We ran RPBE on the asymmetric Σ9[1-10](11 11 -1)/(-1-11) tilt GB of an fcc Rh bicrystal (remark: not checked against measurements) and found that its work of separation into two free surfaces is 2.79 J/m2.
When a magnesium dopant on a silicon site next to a silicon antisite on the nitrogen site in β-Si3N4 (charge 0, Cs symmetry, local vibrational mode: the only one, mostly of atoms other than the defect's Si, in a phonon gap) is calculated with RPBE at r2SCAN's lattice (remark: its lab check passed, but had no case like this), the vibrational frequency in the harmonic approximation is 793 cm^-1.